Computed values

DFT-PBEsol gives the (021) surface plane of orthorhombic Hf$_3$InN in #63 a surface energy σ of 2.07 J m-2.